First-principles data

Within r²SCAN+rVV10, the reaction Ru(PhEt)(Et-chd) → Ru(PhEt)* + Et-chd (Ru(PhEt)(Et-chd) = (1-ethyl-1,4-cyclohexadiene)(ethylbenzene)ruthenium) on amorphous Si3N4 with 4.3×10¹⁴ cm⁻² NH2 and 4.3×10¹⁴ cm⁻² NH (1.16 nm² periodic slab model) (remark: this method missed its lab check on barriers; a lower path may exist; an approximate top, which may be no true saddle; its edge-sharing tetrahedra may be unusually reactive; one patch of a glass that a learned potential made; the slab has a lower form) is found to have a transition-state energy relative to the separated reactants of 1.08 eV.
Within ωB97M-V/C-PCM//B3LYP-D4, In–Sb bond cleavage in In(OH)2(H2O)-SbH2 (a cluster model of InSb) by H3PO4 in aqueous solution (plus 3 explicit H2O, etchant conc. 1 M, route beginning with attachment of the incoming group to the metal) (remark: this method missed its lab check; includes the metal's uptake of water; the metal may hold too few waters) is found to have a Gibbs free energy change from the separated reactants to the product complex at 25 °C of 24.4 kJ/mol.
The reaction C2H5S* → C2H5* + S* at a full inhibitor layer of ethanethiol (bound by EtSH → C2H5S* + ½ H2; 6.3 per nm²) on bare Ru(0001) (1.57 nm² cell) was studied in transition-state theory on rev-vdW-DF2//r²SCAN+rVV10 (remark: r2SCAN+rVV10 missed its lab check on layers' densities and losses; its electronic state is in doubt), where its Arrhenius Ea of the forward reaction at 250 °C equals 0.77 eV, its log10(kf/s⁻¹) at 250 °C equals 5.6 and its log10 of the site-normalised forward rate (s⁻¹) at 250 °C, reverse step neglected equals 5.6.
Within LAK on r²SCAN geometries, an O atom (bonded to 4 In; 3.74 Å from the defect) at interstitial H (charge -1; as H on metal; nearest metals Ga at 1.7 Å, In at 1.7 Å, Ga at 2.6 Å, In at 2.9 Å and In at 3.4 Å) in amorphous indium gallium oxide with an atomic In:Ga ratio of 3:1 (remark: such values missed their lab check; a learned potential made the glass; usually not the lowest form at this charge; includes a lasting rearrangement of the glass; the sign means little, as η is near 1) is found to have a ¹⁷O QCC (C_Q) of -1.43 MHz.
K (single atom) / free-standing pristine 1L 1T-HfS2 (landing site, 48 atoms in the sheet supercell) was studied in HSE06+rVV10 on r²SCAN+rVV10 geometries (remark: the spin state depends on the k-mesh), where its top filled electronic level, measured from the vacuum level on the side where the atom sits equals -3.97 eV and its ε_LUMO relative to E_vac on the atom's side equals -3.72 eV.
Within r²SCAN ΔSCF, an O atom (of a hydroxyl; neighbours Ga at 1.90 Å (which has 4 O), Ga at 2.03 Å (5 O); H at 0.978 Å; 0.98 Å from the defect) at interstitial H (charge +1; as a hydroxyl; nearest metals Ga at 2.3 Å, Ga at 2.4 Å, In at 2.6 Å, Ga at 3.0 Å and Ga at 3.0 Å) in amorphous InGaZnO4 quenched at 3 K/ps (remark: a learned potential made the glass; without the cell's charged background, about 0.2 eV higher per unit of positive charge) is found to have an oxygen 1s core-level binding energy minus its mean value in the film without defects of 1.34 eV.
Within optB88-vdW//r²SCAN+rVV10, the reaction AlHMe2 → C2H6Al* + H* (by C-H scission, with the H going to the surface's N; AlHMe2 = hydridodimethylaluminium) on bare TiN(100) slab (1.16 nm² periodic slab model) (remark: r2SCAN+rVV10 missed its lab check on barriers) is found to have an activation barrier from the adsorbed state of 1.59 eV and a transition-state energy relative to the separated reactants of -0.72 eV.
Within r²SCAN+rVV10, cubic zinc-blende Al0.75Sc0.25N with Ge substituted on 6.25% of the cation sites and 2.08% of the cation sites left vacant for charge compensation (σ = 0, single SQS configuration, Al32Sc12Ge3N48) (remark: not checked against measurements) is found to have an energy referenced to the wurtzite polymorph of 100.0 meV per formula unit.
Within r²SCAN with HSE06 band edges, an As substitutional on O in alpha-quartz O2Si (remark: such peaks were too low in GaN; this method missed its lab check on levels) is found to have a peak photon energy emitted if hole capture by the -1 charge state is radiative of 4.26 eV.
Within r²SCAN+rVV10, an isolated slab with 6 metal-atom layers built from bulk P21/c HfO2 in the (-111) orientation (2×1 in-plane supercell, unpassivated) (remark: not checked against measurements; the k-mesh can miss a band edge) is found to have an ionisation energy (mean of both faces) of 6.85 eV, a χ (mean of both faces) of 2.66 eV and a calculated band gap (counting any surface states) of 4.18 eV.
Mg+Zr co-substituted rocksalt AlN (cation-site fractions: 16.7% Mg, 16.7% Zr) (σ = 0, single SQS configuration, Al32Mg8Zr8N48) was studied in r²SCAN+rVV10 (remark: this method missed its lab check), where its energy referenced to the wurtzite polymorph equals 139.2 meV per formula unit.
Within ωB97X-D3(BJ), gaseous VO(OH)3⁻ (doublet, anion of: trihydroxooxovanadium) is found to have a shortest distance from the central vanadium atom to a ligand oxygen atom of 1.603 angstrom, a longest V(center)–O(ligand) distance of 1.898 angstrom, a θ_min(O–V–O) of 93 degrees and a maximum O-V-O angle of 117 degrees.
the O-site N dopant in amorphous InGaZnO (In/Ga/Zn = 2/1/1) (O site, original bond lengths 1.98 Å (Zn) and 2.07, 2.15, 2.28 Å (In)) was studied in DFT (r2SCAN) (remark: a learned potential made the glass; not checked against measurements, and a related check on crystals missed; the RPA puts such levels lower in energy; one site in one model), where its trap depth Ec − Et (+1/-1) equals 0.40 eV.
Within transition-state theory on r²SCAN+rVV10, the reaction Si-H* + MoO2Cl2 → Si-Cl* + MoHO2Cl on (0001) face of 4H-SiC with a single hydrogen atom on every outermost silicon (0.98 nm² periodic slab, gas held at 10 Pa) (remark: this method missed its lab check on sticking probabilities; on the hexagonally stacked one of this polytype's two terraces; with estimated vibrations) is found to have a log10 of net reaction events per site per second at 150 °C, disregarding competing reactions of -17.1, a log10 of net reaction events per site per second at 250 °C, disregarding competing reactions of -13.9, a log10 of net reaction events per site per second at 350 °C, disregarding competing reactions of -11.8 and a log10 of net reaction events per site per second at 450 °C, disregarding competing reactions of -10.2.
Within r²SCAN-D4//ωB97X-D3(BJ), the gas-phase dissociative ionization e⁻ + ZnCp → Zn + Cp⁺ + 2 e⁻ (remark: not checked against measurements) is found to have a 0 K thermochemical threshold energy of 8.97 eV.
Within PBEsol ΔSCF on r²SCAN+rVV10 geometries, an N atom (in C4H13N2Si; bonded to 2 C and Si) of reacted SiH(NMe2)3 (split into C4H13N2Si (on Si) and C2H6N (on Si)) on unpassivated silicon (100) in the p(2×2) tilted-dimer structure (θ = 0.85 nm⁻²) (remark: not checked against measurements; other products may be lower) is found to have a N 1s core-level shift (CLS) referenced to N with 2 C and one Si as bonded neighbors in the free tris(dimethylamino)silane (3DMAS) molecule of 0.38 eV.
Within RPBE//rev-vdW-DF2, the elementary step AlH2(N(CH3)3)* → AlH(N(CH3)3)* + H* over the W(110) slab (remark: this method puts whole depositions too far uphill) is found to have an energy change of the surface reaction, each species adsorbed on its own of -0.22 eV.
initially clean Al(111) after adsorption of 7.3 Cl atoms per nm² (in-plane supercell area: 0.83 nm2) was studied in r²SCAN+rVV10 (remark: a rebuilt layer, which a real surface needn't reach), where its initial mean Bader charge on lifted surface Al with 4 bonds to added Cl equals 0.01 e and its mean Bader charge of lifted surface Al bonded to 4 Cl from the added atoms, after modification equals 2.47 e.
Within RPBE on rescaled PBEsol geometries, a freestanding 2.94 nm (100) film of Pt (Fm-3m, cubic) (at 300 K, for charge transport in the [011] direction in a slab of 15 atomic planes) (remark: not checked against measurements) is found to have a ballistic-limit G/W (chemical potential shift Δμ = -0.2 eV) of 66.5 G₀/nm, a ballistic-limit G/W (chemical potential shift Δμ = -0.1 eV) of 66.5 G₀/nm, a ballistic-limit G/W (chemical potential shift Δμ = +0.1 eV) of 54.7 G₀/nm and a ballistic-limit G/W (chemical potential shift Δμ = +0.2 eV) of 47.9 G₀/nm.
antipolar o-HfO2 (Pbca) with 6.25% Al cation substitution compensated by 1.56% vacancies on the O sublattice (epitaxially strained to the (001) plane of the polar phase at +2% biaxial strain, in its own lowest-energy orientation, single Hf30Al2O63 SQS) was studied in HSE06 on r²SCAN+rVV10 geometries (remark: not checked against measurements), where its energy referenced to the polar Pca21 film equals 14.9 meV per formula unit.
Within DFT (r2SCAN), polar orthorhombic (Pca21) Hf0.5Zr0.5O2 with Y on 6.25% of the cation sites and compensating vacancies on 1.56% of the O sites ((001) film, equibiaxial strain +2%, one SQS realization (Hf15Zr15Y2O63), lowest unconstrained path found for polarization switching in 32 f.u.) (remark: not checked against measurements; the path passes a structure below both polar states; may be too low; its saddle is one of uniform reversal) is found to have a ΔEsw (switching barrier) of 7.6 meV per formula unit.
Within hybrid DFT (HSE06), Hf5Sb3Zn (P63/mcm, hexagonal) (relaxed using the r2SCAN functional) is found to have a mean Fermi velocity vF of 4.61 ×10⁵ m/s.
Al5W (P6322, hexagonal) (Al-rich by 0.2 at.%) was studied in r²SCAN + dilute-defect thermodynamics (remark: this method missed its lab check on diffusion in compounds; a lower path may exist; may depend on the cell's size), where its effective activation energy of W interstitial diffusion along the c axis at 300 °C (formation + migration) equals 8.81 eV.
The etch step (*F)3(*O)2(*OH)ZrF → the surface without it + ZrF4(g) (ZrF4 leaving; once the site has reacted with 4 HF) on clean m-ZrO2(-111) (in-plane supercell area: 1.33 nm2) was studied in RPBE//r²SCAN+rVV10 (remark: not checked against measurements), where its reaction energy including product desorption equals 0.68 eV.